First-principles data

crystal	symmetry	theory	shear modulus [GPa]	Young's modulus [GPa]
Li4MoO5	I4, tetragonal	r2SCAN+U	57	136
CsKZn2As2	P-3m1, trigonal	r2SCAN+rVV10	26	63
La2BiV3O12	C2/c	r2SCAN	43	115
InSnS2	P4/mmm, tetragonal	r2SCAN+rVV10	24	64
ordered Ga0.25Al0.75N	Cm, monoclinic	r2SCAN	127	317
Mg2W3O8	R3m, rhombohedral	r2SCAN+U	74.2	192
LiVS2	P63/mmc	r2SCAN	56	130
rhombohedral GeSe	R3m, rhombohedral	r2SCAN+rVV10	27	67
Ru5Os4Ga3Al3Si9	P-1, triclinic	r2SCAN	120	302
Nb3Si2B2	Immm	r2SCAN	138	344
YScTe6	Amm2, orthorhombic	PBEsol	22	55
Sc2N	R-3m, rhombohedral	r2SCAN	56	143